Calculated properties

fluorinated (-111) surface of monoclinic HfO2, carrying 18.3 F per nm², after 4.6 exchanges per nm², each of an O for 2 F, one impact of a neutral 50 eV Ar atom, incidence ⊥ surface, F 0.85 Å off the incident axis at depth 2.1 Å, Hf 1.61 Å off it at depth 2.9 Å, slab T = 0 K, depth from the top host atom (+ below, − above) by r2SCAN molecular dynamics (remark: one trajectory, not a mean) -> potential energy change at 25.7 fs 12.45 eV, potential energy change at 26.7 fs 12.60 eV, potential energy change at 48.5 fs 21.11 eV, potential energy change at 89 fs 28.54 eV, potential energy change at 202.4 fs 21.98 eV, potential energy change at 274.3 fs 19.93 eV
amorphous indium gallium zinc oxide with an atomic ratio of In:Ga:Zn = 3:2:1, O atom (bonded to 4 In; 2.54 Å from the defect) at an O vacancy (charge +2; the missing O was bonded to 4 In; nearest metals In at 2.3 Å, In at 2.5 Å, In at 2.6 Å, In at 2.9 Å and In at 3.2 Å) by DFT-r2SCAN (remark: not checked against measurements; a learned potential made the glass; without the cell's charged background, about 0.2 eV higher per unit of positive charge; with the core hole its sign may differ) -> initial-state ΔBE(O 1s) vs. the O mean in the defect-free film 0.17 eV, ΔEB(O 1s, initial state) with respect to the same site in the defect-free cell 0.25 eV
O vacancy with 2 N in place of 2 O beside it near the interface of orthorhombic Hf0.5Zr0.5O2(100) on amorphous SiO2, in orthorhombic Hf0.5Zr0.5O2, 0.7 Å from interface 1 by DFT-HSE06 (remark: one site in one model) -> total spin magnetic moment (q = 0) 0.00 μB
gaseous GaH(NEtMe), name: (ethylmethylamido)hydridogallium by binary-encounter-Bethe (BEB) theory on G0W0 levels//ωB97X-D3(BJ) (remark: not checked against measurements) -> electron energy E_max at peak ionization cross section 72 eV
F adsorbed on clean Nb(110), coverage 26.1 nm⁻², removal of one surface atom as NbF3(g), 0.92 nm² surface cell by rev-vdW-DF2//r2SCAN+rVV10 (remark: not checked against measurements; a rebuilt layer, which a real surface needn't reach; an upper bound) -> energy of removal at the most favourable site found, using surface ligands where any are needed 4.78 eV
TiN(111), with a full layer of NH in the places of the next N, surface Ti atom (bonded to 6 N, and to N of the adsorbate; 0.8 Å below the adsorbate-free surface's top heavy atom) beside adsorbed atomic N, coverage 1.08 per nm² by RPBE ΔSCF on r2SCAN+rVV10 geometries (remark: its lab check passed, but had no case like this; an idealized termination; a bond of the surface opens) -> Ti 2p3/2 core-level shift with respect to the substrate line 0.15 eV
purple plague in Fm-3m, neutral Al vacancy, Δμi ≤ 0 and vacancy E_f ≥ 0 as the only bounds on the rich limits, no limits from other compounds by RPBE on r2SCAN geometries (remark: not checked against measurements) -> defect formation energy (Au-rich) 0.86 eV, defect formation energy (Al-rich) 1.49 eV
hydroxylated α-Al2O3(0001), with 15.3 bridging OH per nm², reaction O-H* + PCl3 → O-PCl2* + HCl (first ligand exchange), 1.37 nm² cell by r2SCAN+rVV10 -> equilibrium length of the product's newly created P-O bond 1.54 Å
the gas-phase abstraction Ru(acac)3 + OH → Ru(CH3C(O)CHC(CH2)O)(acac)2 + H2O, acac: acetylacetonate by r2SCAN-D4//ωB97X-D3(BJ) (remark: the same calculation in ωB97M-V missed its lab check on transition metals' reaction enthalpies) -> heat of reaction ΔH at 298 K -121.3 kJ/mol
indium gallium oxide (amorphous, 1 In per 5 Ga), Ga atom (bonded to 4 O at 1.84 to 1.88 Å) (the higher in coupling of 2 such), melt-quench model no. 8, without defects by LAK on r2SCAN geometries (remark: such values missed their lab check; a learned potential made the glass) -> ⁷¹Ga quadrupole coupling C_Q (eQV_zz/h) 10.9 MHz
an O vacancy in amorphous In-Ga-Zn oxide (In:Ga:Zn = 10:1:1), 177-atom sample no. 7 by HSE06 (relaxed in HSE06) + transition-state theory with r2SCAN prefactors (remark: a learned potential made the glass; not checked against measurements; corrected for the glass's own relaxation) -> log10 of the pre-exponential factor of the diffusion coefficient in cm²/s, q = +2, from 100 to 400 °C -2.7
amorphous indium gallium zinc oxide with an atomic ratio of In:Ga:Zn = 1:2:1, O atom (bonded to 1 In, 1 Ga and 1 Zn; 3.82 Å from the defect) at an O vacancy holding one H (charge +1; as H on metal; the missing O was bonded to 1 In and 2 Zn; nearest metals Zn at 1.9 Å, In at 1.9 Å, Zn at 1.9 Å, Ga at 3.5 Å and Ga at 3.7 Å) by LAK on r2SCAN geometries (remark: such values missed their lab check; a learned potential made the glass; includes a lasting rearrangement of the glass) -> C_Q(¹⁷O) 4.62 MHz
elementary step Al(CH3)2Cl* → Al(CH3)Cl* + CH3* on RhAl(110) (Al/Rh termination) precovered with 11.9 F per nm², surface cell area 1.01 nm² by harmonic transition-state theory on RPBE//rev-vdW-DF2 (remark: the layer has a lower arrangement that the search missed; the saddle has no imaginary mode on a rigid slab; the surface itself rearranges; the layer rearranges into a higher form than its reference, and a lower one may exist; may include a further rebuilding of the surface; any barrier to entering the layer is left out; may be too fast, as any rise to the separated fragments isn't counted) -> common logarithm of the reaction probability per surface collision from the gas phase at 300 °C, layer blocking not included -7.2
amorphous In-Ga oxide (In:Ga = 2:1), In atom (with a share of the trapped electrons; neighbours O at 2.10, 2.24 and 2.28 Å; nearest metal Ga at 2.63 Å; 2.55 Å from the defect) at interstitial H (charge -1; as a hydroxyl; nearest metals In at 2.6 Å, In at 2.6 Å, In at 2.6 Å, Ga at 2.8 Å and In at 2.9 Å) by LAK on r2SCAN geometries (remark: such values missed their lab check, which had only other elements; a learned potential made the glass; it may ionize in a larger cell; metals trap two of the electrons, and in HSE06 such forms are almost never as stable as charge +1) -> indium-115 quadrupolar coupling C_Q -483 MHz, quadrupolar asymmetry 0.34
wurtzite GaN in P63mc, Sc on Ga's site next to Sn on Ga's site, charge +1, atom: N with 2 Ga at 1.95 to 1.96 Å, 1 Sn at 2.03 Å and 1 Sc at 2.10 Å, 2.0 Å from the defect by r2SCAN ΔSCF (remark: such values missed their lab check) -> N 1s core-level shift (CLS) referenced to the ideal bulk crystal 0.44 eV, initial-state contribution to the N 1s core-level shift relative to the perfect crystal 0.46 eV, final-state term of the N 1s CLS (referenced to the defect-free bulk) -0.02 eV
oxygen vacancy near the interface of germanium (001) with HfO2, 0.2 Å into the amorphous HfO2 from interface 2, the lower (001) face of Ge against HfO2, at a site bonded to 2 Ge + 1 Hf by DFT-HSE06 (remark: one site in one model; one charge is only metastable; includes a wider rearrangement of the stack; a lower structure may be missing; this method missed its lab check; includes rebonding) -> configuration coordinate displacement ΔQ for the +2/0 transition 39.7 amu^½ Å
gallium zinc oxide (amorphous, 1 Ga per 5 Zn), Zn atom (bonded to 4 O; 3.43 Å from the defect) at an O vacancy holding one H (charge +1; as H on metal; the missing O was bonded to 1 Ga and 3 Zn; nearest metals Zn at 1.7 Å, Zn at 2.1 Å, Zn at 2.2 Å, Ga at 3.0 Å and Zn at 3.4 Å) by DFT-r2SCAN (remark: not checked against measurements; a learned potential made the glass; without the cell's charged background, about 0.2 eV higher per unit of positive charge; with the core hole its sign may differ) -> initial-state ΔBE(Zn 1s) vs. the Zn mean in the defect-free film 0.14 eV, ΔEB(Zn 1s, initial state) with respect to the same site in the defect-free cell -0.13 eV
zirconium nitride in Fm-3m, stretched along [111] with all other stress components relaxed to a constant 2 GPa hydrostatic tension, stress and strain in excess of their hydrostatic values by DFT-PBEsol -> Cauchy stress at 1% tensile strain 3.19 GPa, Cauchy stress at 2.5% tensile strain 7.99 GPa, Cauchy stress at 5% tensile strain 15.9 GPa, Cauchy stress at 7.5% tensile strain 23.8 GPa, Cauchy stress at 10% tensile strain 31.6 GPa, Cauchy stress at 12.5% tensile strain 39.1 GPa
interstitial Si near the interface of Si4O5N2 on Si(001), 1.6 Å into the Si from interface 1, bonded to 1 N + 1 O + 1 Si at charge +2, bonded to 2 Si at charge -1 by DFT-HSE06 (remark: one site in one model; one charge is only metastable; the defect moves or rebonds away from this site; its depth differs with its charge; this method missed its lab check) -> thermodynamic transition level ε(+2/0) relative to the Si valence band maximum -0.14 eV, (+2/0) charge transition level below the CBM of Si 1.27 eV, (+2/0) charge transition level above the a-Si4O5N2 VBM 2.35 eV, EC − Et (+2/0, a-Si4O5N2) 3.65 eV, thermodynamic transition level ε(0/-1) relative to the Si valence band maximum 2.07 eV, (0/-1) charge transition level below the CBM of Si -0.95 eV
oxygen interstitial (O_i) in amorphous In-Ga oxide with In:Ga = 3:1, site hosting a peroxide (O–O) dimer at q = 0, O neighbours In at 2.11, 2.13 Å, partner O neighbours In at 2.12 Å and Ga at 2.14 Å, n-type limit with EF at the CBM, O chemical potential from ½O2 by HSE06 (relaxed in HSE06) (remark: a learned potential made the glass; not checked against measurements, and a related check on crystals missed; one site in one model; includes a lasting rearrangement of the glass) -> charged-state formation energy (q = -1) 0.47 eV, charged-state formation energy (q = -2) -0.57 eV
3C-SiC in F-43m, Mn on Si's site, net spin 3 μB at charge 0 and 4 μB at charge -1 by HISS + one-dimensional multiphonon theory with HSE06 coupling (remark: the carrier changes its orbital on the way; from an extrapolated curve; such values missed their lab check badly, and real capture can be far faster) -> direct MPE electron capture cross section at 300 K (initial charge 0) 1.9e-17 cm²
bare Co(0001), C atom (bonded to 2 O and C) of intact adsorbed tBuCOOH, coverage 1.19 per nm² by r2SCAN+rVV10 -> shortest C-O bond distance 1.25 Å, largest bond length d(C–O) 1.31 Å, d(C–C) 1.50 Å, z − z(top heavy atom of the adsorbate-free surface) 2.9 Å
surface reaction SiH2I2* → SiHI2* + H* on silicon-terminated CoSi2(111) precovered with 3.6 CO/nm², surface cell area 1.12 nm² by r2SCAN+rVV10//rev-vdW-DF2 (remark: not checked against measurements) -> ΔE_rxn (species adsorbed separately) -0.80 eV
Pca2₁ Hf0.5Zr0.5O2 with 6.25% Sn on the cation sites, (001) film, εxx = εyy = +2%, single SQS cell (Hf15Zr15Sn2O64), lowest unconstrained switching pathway found, 32 f.u. switched by HSE06 on r2SCAN+rVV10 geometries -> computed energy gap (at the transition state) 5.62 eV